Computed values

At the r²SCAN+rVV10 level, NHF6 (I-42m) shows a crystallographic density Dx of 2.07 g/cm3 and a crystal binding energy relative to isolated atoms of 2.27 eV per atom.
At the a learned potential, quasi-harmonic to first order, on a structure that the potential relaxed and DFT didn't level, Ca₄NiO₆ (R3̄c, rhombohedral) shows an αc (300 K, MLIP) of 9.2 ×10⁻⁶ K⁻¹.
According to PBEsol, ZnCrF₆ (R3̄, rhombohedral) has a formation energy per atom of -2.4 eV per atom.
According to r²SCAN+rVV10, RbIF2 (C2/m) has an orientation-averaged dn/dp of 51.49 10⁻³ per GPa, a largest longitudinal-mode acousto-optic figure of merit of 88.8 10⁻¹⁵ s³/kg and a maximum Brillouin figure of merit n⁷p²/(ρv) of 492.2 10⁻⁹ m² s/kg.
At the HSE06 level, NaCaYSe₃ (Imm2, orthorhombic) shows a calculated E_gap of 2.5 eV.
At the r2SCAN level, TiTcCo (Ima2, orthorhombic) (remark: the magnetic order is undecided) shows a largest site-resolved magnetic moment of 0.16 μB, a saturation magnetization of 0.00 T, a spin polarization ratio at the Fermi energy (absolute value) of 0.0 % and a magnetic energy difference ΔE = E_other − EFM (lowest-energy other order) of -0.3 meV per magnetic atom.
According to G0W0@r²SCAN, Na₃Ti₂Si₂O₈(PO₄) (Cc, monoclinic) has a min. Eg^dir (G0W0, r2SCAN start) of 5.77 eV and a direct QP gap minus fundamental QP gap (G_0W_0 from r2SCAN) of 0.03 eV.
According to r2SCAN, ThPtP (P-6m2) has a crystallographic density Dx of 12.40 g/cm3, a decomposition energy ΔEd (compound minus competing phases) of -33 meV atom⁻¹, a crystal binding energy relative to isolated atoms of 6.50 eV per atom and an electronic DOS g(EF) of 0.68 per eV per atom.
At the evGW0 from r²SCAN level, Y₂MgO₄ (Fd3̄m, cubic) shows a smallest direct gap from eigenvalue self-consistent GW0 of 6.68 eV.
According to PBEsol, SrCd₄ (I4/mmm, tetragonal) (wavelength: 300, thickness: 10) has a lowest principal plasma energy of 6.13 eV, a second-largest principal plasma energy ħω_p as a fraction of the largest of 1, a reflectance R at λ = 300 nm of 59 %, a plasmonic quality factor −ε1/ε2 at 300 nm of 1.07, a CIE 1976 lightness (L*) of 82 and an a* value of 14.
At the the Bethe-Salpeter equation (on r²SCAN's bands, from G0W0's gap) level, K₂GeSi₃O₉ (P6₃/m, hexagonal) (gap: G0W0) shows a calculated energy of the lowest optically active exciton (with Eg from G0W0) of 7.53 eV.
According to r²SCAN+U, LiNiO₂ (I4₁/amd, tetragonal) has a largest site-resolved magnetic moment of 1.19 μB, a saturation magnetization of 0.35 T, a spin polarization ratio at the Fermi energy (absolute value) of 100 % and a magnetic energy difference ΔE = E_other − EFM (lowest-energy other order) of 14 meV per magnetic atom.